DFT (r2SCAN) run on monoclinic VTiLaO6 in Cm, #8 finished: volume = 13.0 Å³ per atom
DFT (r2SCAN) run on scheelite scandium orthophosphate(001) surface finished: ionization potential = 7.99 eV
DFT (r2SCAN) run on LiAlS2 in Pna21 finished: volume = 19.9 Å³ per atom
DFT (r2SCAN) run on Nb2Mn3Si in P63/mmc, (11-22) surface finished: surface energy = 2.31 J/m²